Calculated properties

Task: estimate the HSE12s result for the hafnium niobium titanium carbide Hf3Nb3TiC7 in Cm.
Answer: DOS near EF (about ±0.4 eV) 0.203 states/eV per atom

Q: What does DFT (PBEsol) give for the (001) spinel manganese dioxide surface (t_film = 8.0 Å) (remark: not the ground state)?
A: The work function φ is 5.75 eV.
As measured, MnO2 (β, P42/mnm) has a work function of 5.38 eV (pyrolytic, n-type, high vacuum after heat treatment).